Simulation summary

formula	system	functional	remark	result
the reaction SiH2I2* → SiH2I* + I* on Ni/Si-terminated NiSi(111) precovered with 6.9 Cl per nm²	1.16 nm² cell	RPBE//rev-vdW-DF2	the barrier may be too low, as DFT didn't follow the whole path	Ea,rev (from separately adsorbed products) 1.46 eV; transition-state energy relative to the gas-phase reactant 2.34 eV
the aqueous equilibrium [Ce(NO3)(H2O)8]³⁺ ⇌ [Ce(NO3)(OH)(H2O)6]²⁺ + H2O + H⁺	ligand, in any protonation state: nitrate	ωB97M-V/SMD//B3LYP-D4 with no outer waters and a literature proton hydration energy	this method missed its lab check; the method's mean absolute error on like measurements is 4.1 log units	pKa (25 °C) -13.8; standard Gibbs free energy of reaction at 25 °C -78.7 kJ mol⁻¹
clean (111) surface of gold	band of the antisymmetric C-H stretch of CH3 bonded to N (4 modes per cell) at the reacting site after the step SiMe3(NMe2) → SiMe3* + NMe2*, simulation cell of 1.2 nm²	rev-vdW-DF2	not checked against measurements; the real surface's full reconstruction is left out; the product may have lower forms	absolute IR intensity A per cell (E-field perpendicular to the surface) 27 km/mol
Ba-doped antipolar orthorhombic Pbca Hf0.75Zr0.25O2 with 6.25% Ba on the cation sites and 3.12% charge-compensating O vacancies on the O sites	relaxed lattice parameters and positions (zero stress), one Hf23Zr7Ba2O62 SQS, no configurational averaging	r2SCAN+rVV10	-	mean Bader charge on Ba atoms 1.54 e; mean Bader charge on Hf atoms 2.72 e; mean Bader charge on Zr atoms 2.67 e; mean Bader charge on O atoms -1.36 e